PBE predicts that emplectite (CuBiS₂) (-3% axial strain in the [100] direction) has a longest distance from Bi to its first shell of neighbours of 2.688 Å and a mean transverse strain of 0.788 %.